| Formula | Symmetry | System | Functional | Remark | Result |
|---|---|---|---|---|---|
| Cl in bcc Mo at the Σ = 3 symmetric tilt boundary, GB plane (111), rotation axis [1-10] | - | 1 solute atom per 0.69 nm² | RPBE | only its sign in r2SCAN was checked against measurements | Rice-Wang change in the work of separation per solute atom (negative if embrittling) (solute left where the cleavage finds it) -3.97 eV |
| gas-phase dissociative ionization e⁻ + RhCp(N2) → Rh(N2)⁺ + Cp + 2 e⁻ | - | - | B2GP-PLYP-D3(BJ)//ωB97X-D3(BJ) | not checked against measurements; a ground state's spin is unsure | thermochemical threshold energy at 0 K 10.57 eV |
| SiO2 on Si0.75Ge0.25(001) strained to Si | - | interstitial H (charge -1; 0.5 Å into the Si0.75Ge0.25 from the interface; nearest its centre are H at 0.0 Å, Si at 1.5 Å and H at 2.3 Å) in a stack | PBEsol on HSE06 geometries | atoms' shifts narrowly missed their lab check; one small model of the interface; the alloy is an ordered stand-in | initial-state O 1s binding-energy shift caused by the defect (one atom 2.9 Å from the defect's centre) -0.26 eV; initial-state O 1s binding-energy shift caused by the defect (one atom 3.0 Å from the defect's centre) -0.35 eV; initial-state Si 2p binding-energy shift caused by the defect (one atom 3.0 Å from the defect's centre) -0.25 eV; initial-state Si 2p binding-energy shift caused by the defect (one atom 3.2 Å from the defect's centre) -0.25 eV; initial-state O 1s binding-energy shift caused by the defect (mean over 2 atoms 3.8 Å from the defect's centre) -0.25 eV; initial-state Si 2p binding-energy shift caused by the defect (one atom 3.9 Å from the defect's centre) -0.29 eV |
| adsorbate-free Ge(001)-(2×1) | - | reaction GeH4(g) → GeH3* + H* (dissociative adsorption; GeH3 goes to the P atom and H to the Ge atom) at the two atoms of one dimer (bare Ge and bare P), surface cell area 2.56 nm² | HSE06-D3(BJ)//r2SCAN+rVV10 | not checked against measurements; its electronic state is in doubt | adsorption energy before reaction (negative if bound) -0.42 eV; reaction energy (from the separated reactants to the product) -1.50 eV |
| hydrogen interstitial defect in amorphous In-Ga-Zn oxide of metal composition In:Ga:Zn = 2:2:1 | - | sample #3, 168 atoms | r2SCAN + transition-state theory | a learned potential made the glass; the activation energy is too high, to judge by measurements | log10 of the defect's diffusivity in cm²/s (at 300 °C, Fermi level at the conduction band minimum, with trapping at charge -1) -12.4; log10 of the defect's diffusivity in cm²/s (at 400 °C, Fermi level at the conduction band minimum, with trapping at charge -1) -10.8 |
| cubic NiAl | Pm-3m | Al-terminated (100) surface, no reconstruction | GGA-PBEsol | not checked against measurements | work function 4.04 eV |
| CH2 adsorbed on Si(100)-(2×1), with one Cl on each dimer atom | - | coverage 0.85 per nm², intact | r2SCAN+rVV10 | distant slab atoms move, so it may depend on the cell's size; at best metastable, as a reacted form is lower in r2SCAN+rVV10 | net Bader charge on the adsorbate -0.30 e; vacuum level shift on adsorption -0.46 eV; magnitude of the adsorbate's Hirshfeld spin moment 0.00 μB |
| hydroxylated α-quartz SiO₂(0001) with 9.7 geminal silanols per nm² | - | etch step (*O)Si(OH)3 + HCOOH(g) → *OH + Si(OCHO)(OH)3(g) (HCOOH breaking the last Si-O back bond; once the site has reacted with 1 H2O), surface unit cell of 1.44 nm² | transition-state theory on r2SCAN+rVV10 | this method missed its lab check on barriers | log10 of the rate of crossing the barrier in s⁻¹ (from the gas at 1 Torr, per free site, 250 °C) -14.3; log10 of the rate of crossing the barrier in s⁻¹ (from the gas at 1 Torr, per free site, 600 °C) -8.6; log10 of the rate constant of crossing the barrier in s⁻¹ (from the adsorbed state, 25 °C) -25.1; log10 of the rate constant of crossing the barrier in s⁻¹ (from the adsorbed state, 250 °C) -9.6; log10 of the rate constant of crossing the barrier in s⁻¹ (from the adsorbed state, 600 °C) -1.3 |
| H-transfer step from adsorbed CH₃O to the Co(0001) surface, CH₃O* → HCHO* + H* | - | - | rev-vdW-DF2 | - | C-H distance in the transition state (breaking bond) 1.54 Å; magnitude of the transition state's imaginary frequency (rigid slab) 927 cm-1; net Bader charge on the adsorbate in the transition state -0.59 e; zero-point correction to the forward barrier -0.17 eV |
| Cl atom elimination from TaCl₃(OH) upon gas-phase electron capture to leave the TaCl₂(OH)⁻ anion | - | - | CCSD(T)//ωB97X-D3(BJ) | not checked against measurements | thermochemical threshold energy at 0 K 3.16 eV |
| gas-phase dissociative ionization e⁻ + Mo(NtBu)2Cl2 → Mo(NtBu)2Cl⁺ + Cl + 2 e⁻ | - | - | B2GP-PLYP-D3(BJ)//ωB97X-D3(BJ) | not checked against measurements | thermochemical threshold energy at 0 K 11.40 eV |
| a free-standing (001) film of 6 cation layers cut from non-polar orthorhombic (Pbcn) ZrO2 | - | indexed on a 5.0 × 5.6 × 5.2 Å cell, with 2 H2O taken up on each face per 28 Å² cell | r2SCAN on r2SCAN+rVV10 geometries | the same calculation in r2SCAN+rVV10 missed its lab check; the Pbcn crystal isn't quite a minimum; it may have no barrier to the lower form; rough, as the bare film leaves this phase; only metastable | energy change from the bare film (per H2O taken up, negative if favorable) -1.570 eV |
| Si0.5Ge0.5(100)-(2×1), with one H on each dimer atom | - | etch step (*Ge)(*Si)Si(OH)2 + H2O(g) → (*Si)Si(OH)3 + *GeH (H2O breaking the Si-Ge back bond; once the site has reacted with 1 H2O), at the Si that starts bonded to O at 1.64, O at 1.65, Si at 2.36 and Ge at 2.40 Å, whose 2.40 Å bond breaks, 1.22 nm² cell | transition-state theory on HSE06-D3(BJ)//r2SCAN+rVV10 | r2SCAN+rVV10 missed its lab check on barriers; one random arrangement of the alloy | log10 of the rate of crossing the barrier in s⁻¹ (from the gas at 1 Torr, per free site, 25 °C) -10.9; log10 of the rate of crossing the barrier in s⁻¹ (from the gas at 1 Torr, per free site, 250 °C) -5.6; log10 of the rate of crossing the barrier in s⁻¹ (from the gas at 1 Torr, per free site, 600 °C) -2.6; log10 of the rate constant of crossing the barrier in s⁻¹ (from the adsorbed state, 25 °C) -7.6; log10 of the rate constant of crossing the barrier in s⁻¹ (from the adsorbed state, 250 °C) 0.6; log10 of the rate constant of crossing the barrier in s⁻¹ (from the adsorbed state, 600 °C) 4.9 |
| amorphous In-Zn mixed oxide with a molar In-to-Zn ratio of 5:1 | - | O atom (bonded to 3 In; 2.73 Å from the defect) at interstitial H (charge -1; as H on metal; nearest metals Zn at 1.6 Å, In at 1.9 Å, In at 2.9 Å, Zn at 3.1 Å and In at 3.5 Å) | r²SCAN | not checked against measurements; a learned potential made the glass; usually not the lowest form at this charge; without the cell's charged background, about 0.2 eV higher per unit of positive charge; with the core hole its sign may differ | initial-state O 1s binding-energy shift (relative to its element's mean in the defect-free film) 0.21 eV; initial-state O 1s binding-energy shift (relative to the same atom without the defect) -0.15 eV |
| oxygen interstitial defect in amorphous In-Ga-Zn oxide of metal composition In:Ga:Zn = 1:3:2 | - | site that forms a peroxide in charge state 0, with one O bonded to Ga at 1.96 Å and Zn at 2.13 Å and the other to Ga at 1.94 and 2.19 Å | HSE | a learned potential made the glass; not checked against measurements, and a related check on crystals missed; a single hole may be bound too weakly; one site in one model | transition level below conduction band (0/-1) 0.53 eV; transition level below conduction band (-1/-2) 1.59 eV; transition level above valence band (0/-1) 2.19 eV; transition level above valence band (-1/-2) 1.14 eV |
| bare Ru(0001) versus amorphous Si₃N₄ with 4.3 NH₂ and 4.3 NH per nm² | - | initial uptake of bis(ethylcyclopentadienyl)ruthenium after the inhibitor benzotriazole (100 Pa; a full layer wherever it stays), partial pressure of the precursor: 10 Pa | transition-state theory on r2SCAN+rVV10 (no better than guessing on published processes) | this method missed its lab check on sticking probabilities; first steps on ideal surfaces, not a film's selectivity; one patch of a glass that a learned potential made; the slab has a lower form; this approach missed its lab check on selectivity; uptake on Ru(0001) may be too high; uptake on Si3N4 may be too low | log10 of the uptake rate on Ru(0001) over that on Si3N4 (150 °C) 74.2; log10 of the uptake rate on Ru(0001) over that on Si3N4 (250 °C) 61.1; log10 of the uptake rate on Ru(0001) over that on Si3N4 (350 °C) 52.1 |